DFT results

adsorbate-free InP(110), recoil ejection of In from the surface, outward normal impulse on the indium atom, bound to the surface via 3 phosphorus neighbors and recessed 0.64 Å from the highest atom, recoil energy 6.812 eV, one trajectory in a 1.47 nm² cell at 0 K by r2SCAN molecular dynamics → local moment μ_In (within atomic spheres, t = 16.02 fs) 0.00 μB, local moment μ_In (within atomic spheres, t = 33.39 fs) 0.00 μB, local moment μ_In (within atomic spheres, t = 49.52 fs) 0.00 μB, local moment μ_In (within atomic spheres, t = 71 fs) 0.00 μB, local moment μ_In (within atomic spheres, t = 93.94 fs) 0.00 μB, local moment μ_In (within atomic spheres, t = 114.25 fs) 0.00 μB